tetragonal HfCoSi (space group #129), neutral Vac_Hf, 24-atom cell, from the pure elements / HSE (remark: doubtful: it includes the strain energy of another functional's geometry) / defect formation enthalpy ΔH_f: 4.28 eV